First-principles data

Compound & System & Theory & Remark & Quadrupole coupling C_Q of ⁷¹Ga [MHz] \\
\hline
amorphous phase of InGaZnO$_{4}$ (270 K/ps quench) & Ga atom (bonded to 4 O; 2.71 Å from the defect) at interstitial H (charge +1; as a hydroxyl; nearest metals Ga at 2.5 Å, Ga at 2.6 Å, Ga at 2.7 Å, In at 2.8 Å and Zn at 2.8 Å) & HSE06 on r2SCAN geometries & such values missed their lab check; a learned potential made the glass & 20.6 \\